Calculated properties

formula, system, method, WBO(Co–F), Wiberg bond order of the Co–hydroxide bond, Co–OH₂ bond order (Wiberg)
[CoF2(OH)(H2O)]⁻(aq), "tetrahedral, quartet", ωB97M-V/SMD//B3LYP-D4 with no outer waters, 0.26, 0.35, 0.15